We ran r2SCAN+rVV10 on the band of the bend of OH bonded to two Hf (the lower in wavenumber of 2 such; 2 modes per cell) at the reacting site before the step O-H* + HfCl4 → O-HfCl3* + HCl on hydroxylated monoclinic HfO2(-111) slab carrying 2.3 bridging and 2.3 terminal OH groups per square nanometer (in-plane cell area of 1.3 nm²) (remark: such values missed their lab check in r2SCAN+rVV10) and found that its harmonic wavenumber (intensity-weighted mean) is 937 cm-1 and its harmonic wavenumber with D in place of H is 682 cm-1.
When the band of the Si-H stretch of SiH2 bonded to two O (2 modes per cell) at the reacting site after the step O-SiH3* + H2O → O-SiH2(OH)* + H2 (earlier: SiH3(NiPr2) binds at O-H and loses NiPr2 as HNiPr2) on low-cristobalite SiO2(101) (single-silanol coverage: 4.9 nm⁻²) (in-plane cell area of 1.6 nm²) is calculated with r2SCAN+rVV10 (remark: such values missed their lab check in r2SCAN+rVV10; the product may have lower forms), the harmonic wavenumber (intensity-weighted mean) is 2257 cm-1, the anharmonic wavenumber (Morse estimate) is 2182 cm-1 and the harmonic wavenumber with D in place of H is 1624 cm-1.
We ran rev-vdW-DF2 on the band of the N-C stretch of CH3 bonded to N (mixed with the skeletal bend at Hf bonded to three N and O; N-C stretch of CH2 bonded to C and N; the higher in wavenumber of 2 such; 3 modes per cell) at the reacting site after the step O-H* + Hf(NEtMe)4 → O-Hf(NEtMe)3* + HNEtMe on fully passivated Ge(100)-2×1 with one OH on each dimer atom along one side of the row and one H on each along the other (in-plane cell area of 1.3 nm²) (remark: the product may have lower forms) and found that its harmonic wavenumber (intensity-weighted mean) is 1122 cm-1.
When the band of the rock of CH3 bonded to N (mixed with the rock of CH3 bonded to C; the higher in wavenumber of 2 such; one mode per cell) at the reacting site after the step Si-H* + Hf(NEtMe)4 → Si-NEtMe* + HfH(NEtMe)3 on Si(100)-(2×1), with one H on each dimer atom (1.2 nm² cell) is calculated with r2SCAN+rVV10 (remark: the product may have lower forms), the harmonic wavenumber is 1240 cm-1.